SCAN gives Rh an elastic constant C33 of 469 GPa, an elastic constant C44 of 204 GPa and an elastic constant C66 of 204 GPa. Measurements on it find a C44 of 184 GPa (fcc, 300 K). rev-vdW-DF2 predicts that cubic B$_{6}$Gd (Pm$\bar{3}$m) has an elastic constant C33 of 466 GPa, an elastic constant C44 of 52.1 GPa and an elastic constant C66 of 52.1 GPa. Experimentally, it has a C44 of 42 GPa (single crystal, 200 K, ultrasonic). B3LYP predicts that ReO3-type F$_{3}$Sc has an elastic constant C33 of 245 GPa, an elastic constant C44 of 19.7 GPa and an elastic constant C66 of 19.7 GPa. rVV10 gives chalcopyrite AlCuS$_{2}$ an elastic constant C33 of 112 GPa, an elastic constant C44 of 48.2 GPa and an elastic constant C66 of 47.8 GPa. revPBE predicts that bcc Li has an elastic constant C33 of 14.2 GPa, an elastic constant C44 of 11.0 GPa and an elastic constant C66 of 11.0 GPa. Experimentally, Li (Im-3m) has a C44 of 8.78 GPa (bcc, single crystal, 298 K). optB88-vdW predicts that InSb has an elastic constant C33 of 54.4 GPa, an elastic constant C44 of 25.0 GPa and an elastic constant C66 of 25.0 GPa. In the lab, InSb (F-43m) shows a C44 of 30.2 GPa (cubic, single crystal, 298 K). optB86b-vdW predicts that 211 MAX phase AlCTa$_{2}$ has an elastic constant C33 of 334 GPa, an elastic constant C44 of 156 GPa and an elastic constant C66 of 113 GPa. DFT (PBEsol) gives chalcopyrite-type P$_{2}$SiZn an elastic constant C33 of 142 GPa, an elastic constant C44 of 71.7 GPa and an elastic constant C66 of 70.2 GPa. SCAN predicts that tetragonal Mo$_{2}$N has an elastic constant C33 of 452 GPa, an elastic constant C44 of 47.0 GPa and an elastic constant C66 of 166 GPa. PBE+U gives orthorhombic EuMnO$_{3}$ (Pnma) an elastic constant C33 of 235 GPa, an elastic constant C44 of 73.5 GPa and an elastic constant C66 of 87.0 GPa. r2SCAN+U gives Al$_{2}$Co$_{3}$O$_{12}$Si$_{3}$ garnet an elastic constant C33 of 318 GPa, an elastic constant C44 of 92.8 GPa and an elastic constant C66 of 92.8 GPa. revPBE gives Pd an elastic constant C33 of 180 GPa, an elastic constant C44 of 68.1 GPa and an elastic constant C66 of 68.1 GPa. In the lab, it shows a C44 of 71.7 GPa (fcc, 298 K). vdW-DF-cx predicts that titanite (CaO$_{5}$SiTi) (C2/c) has an elastic constant C33 of 241 GPa, an elastic constant C44 of 48.3 GPa and an elastic constant C66 of 63.2 GPa. rev-vdW-DF2 predicts that monoclinic CaFeO$_{6}$Si$_{2}$ (C2/c) has an elastic constant C33 of 242 GPa, an elastic constant C44 of 48.7 GPa and an elastic constant C66 of 66.9 GPa. rVV10 predicts that hcp Re (P6$_{3}$/mmc) has an elastic constant C33 of 651 GPa, an elastic constant C44 of 150 GPa and an elastic constant C66 of 168 GPa. In the lab, it shows a C33 of 683 GPa (hcp), a C44 of 168.5 GPa (hcp, single crystal, lowest temperature with data) and a C66 of 171.4 GPa (hexagonal, single crystal, 298 K). BLYP predicts that C49 Si$_{2}$Zr has an elastic constant C33 of 241 GPa, an elastic constant C44 of 81.4 GPa and an elastic constant C66 of 83.5 GPa.